* Zn3P2O8 (P2_1/c): Boltzmann equation in r2SCAN relative coherence contribution to the lattice thermal conductivity at 300 K (r2SCAN) 21 %, ratio of maximum to minimum directional lattice thermal conductivity at 300 K from the Boltzmann transport equation with the r2SCAN functional 1.33, lowest principal lattice thermal conductivity at 300 K from the phonon Boltzmann equation with r2SCAN force constants 1.95 W/(m K), mean relative phonon linewidth at 300 K (r2SCAN) 3.9 %, average lattice thermal conductivity at 300 K from the Boltzmann transport equation with r2SCAN 2.34 W/(m K)